DFT results

Task: estimate the r²SCAN ΔSCF on r²SCAN+rVV10 geometries result for a C atom (in CH3; bonded to 3 H, and to Si of the surface) of reacted AlMe2Cl (split into CH3Al (on N), CH3 (on Si) and Cl (on Si)) on clean (101̄0) surface of β-Si₃N₄ (adsorbed at an areal density of 0.76/nm²) (remark: its lab check passed, but had no case like this; other products may be lower).
Answer: C 1s XPS peak position on a binding-energy scale zeroed at the adsorbate-free surface's vacuum level and calibrated with one measured line 290.04 eV

Q: What does ωB97M-V//ωB97X-D3(BJ) give for dissociative electron capture by RuCl₃(NH₂) in the gas phase giving RuCl₃ + NH₂⁻ (remark: not checked against measurements)?
A: The thermodynamic energy threshold E_thr at 0 K is 1.79 eV.

Task: estimate the DFT-HSE06 result for a regular Si-O bond near the interface of Si4O5N2 on Si(001) (0.7 Å into the Si from interface 1, total charge 0, reaction: Si-O + HF → Si-F + H-O) (remark: one path at one site in one model; not checked against measurements).
Answer: forward energy barrier 0.42 eV, E_TS − E_FS 1.52 eV and ΔE = E_final − E_initial -1.10 eV

Q: What does DFT-r2SCAN give for an O atom (bonded to 1 Ga and 2 Zn; 3.13 Å from the defect) at interstitial H (charge -1; as H on metal; nearest metals Zn at 1.6 Å, Zn at 1.6 Å, Zn at 2.6 Å, Zn at 2.8 Å and Zn at 3.5 Å) in amorphous Ga-Zn-O with Ga:Zn = 1:2 (remark: not checked against measurements; a learned potential made the glass; usually not the lowest form at this charge; includes a lasting rearrangement of the glass; without the cell's charged background, about 0.2 eV higher per unit of positive charge; with the core hole its sign may differ)?
A: The ΔE_B(O 1s, initial state) with respect to the pristine-film O average is -0.43 eV and the defect-induced initial-state shift in the O 1s binding energy of the same atom is -0.33 eV.

Q: What does rev-vdW-DF2 give for the dissociation of adsorbed CH₃O into adsorbed CH₃ and O on the N/Ti-terminated TiN(100) surface (remark: this method missed its lab check; a structure isn't fully relaxed)?
A: The activation energy (E_a) relative to the adsorbed reactant state is 2.05 eV.

Task: estimate the RPBE result for Co cluster with 5 atoms on Ag(111) (lowest-energy structure found, unreacted with the surface) (remark: the same calculation in r2SCAN+rVV10 missed its lab check).
Answer: binding energy per atom relative to isolated adatoms (positive = bound) 0.97 eV, energy required to detach a single atom from the cluster onto the bare surface as an isolated adatom 1.61 eV, E/atom above the bulk metal 1.51 eV, energy released per atom on forming the adsorbed cluster from free gas-phase atoms (positive if exothermic) 2.85 eV and reaction energy for dissociation into adsorbed fragments of 3 and 2 atoms 2.25 eV

Q: What does DFT-HSE06 give for a substitutional lithium impurity at the gallium site in β-Ga₂O₃ (ground-state configuration in each charge state) (remark: not checked against measurements)?
A: The (0/-1) thermodynamic transition level above the valence band edge is 1.35 eV, the pressure dependence of the (0/-1) level above E_V, d(E_T − E_V)/dP is -7 meV/GPa and the linear pressure coefficient of E_CBM − ε(0/-1) is 54 meV/GPa.

Task: estimate the PBE0-D3(BJ)//ωB97X-D3(BJ) result for the gas-phase ion-pair formation e⁻ + Se(NMe2) → Se⁻ + NMe2⁺ + e⁻ (remark: not checked against measurements; a ground state's spin is unsure; the ion is taken intact, though it has a lower isomer).
Answer: thermodynamic energy threshold E_thr at 0 K 9.20 eV

Q: What does HSE06 on HSE06+D3(BJ) geometries give for a Hf atom (bonded to 7 O at 2.01 to 2.28 Å and 1 H at 2.27 Å; bonded to the added H; 5.7 Å into the amorphous HfO2 from the interface) at interstitial H (charge +1; 3.7 Å into the amorphous HfO2 from the interface) in a stack of amorphous HfO₂/monolayer MoS₂ stack (remark: one small model of the interface)?
A: The q_Hf (IAO, ground state) is 1.54 e.

Q: What does LAK on r²SCAN geometries give for an O atom (bonded to 4 In; 3.39 Å from the defect) at interstitial H (charge -1; as a hydroxyl; nearest metals In at 2.6 Å, In at 2.7 Å, In at 2.7 Å, In at 2.8 Å and In at 2.9 Å) in In-Ga-Zn oxide (amorphous, 10:1:1 metal atomic ratio) (remark: such values missed their lab check; a learned potential made the glass; it may ionize in a larger cell; metals trap two of the electrons, and in HSE06 such forms are almost never as stable as charge +1)?
A: The C_Q(¹⁷O) is 2.76 MHz.

Task: estimate the RPBE//rev-vdW-DF2 result for the reaction Rh(acac)(CO)2(g) + 5/2 H2(g) → Rh(s) + 4 CO(g) + 3 CH4(g) (acac: acetylacetonate) (remark: this method missed its lab check, putting depositions too far uphill).
Answer: electronic contribution to the reaction energy 0.47 eV, reaction free energy at 200 °C with each gas at 1 bar -2.14 eV, reaction free energy at 300 °C with each gas at 1 bar -2.69 eV and reaction free energy at 400 °C with each gas at 1 bar -3.22 eV

Q: What does r²SCAN+rVV10 give for HBr on fluorinated monoclinic HfO₂(001) with F_br at 7.6 nm⁻² (non-dissociative adsorption, θ = 0.95 nm⁻²) (remark: one of several forms of this termination; the surface is metastable, as it has a lower form; at best metastable, as a reacted form is lower in r2SCAN+rVV10)?
A: The surface deformation energy is 0.08 eV, the deformation energy of the adsorbate is 0.00 eV, the adsorbate-surface interaction energy relative to the deformed fragments is -0.68 eV, the ΔE_c,nl on adsorption (nonlocal dispersion term) is -0.19 eV, the change in zero-point vibrational energy on adsorption is 0.04 eV and the highest harmonic wavenumber of the adsorbate is 2542 1/cm.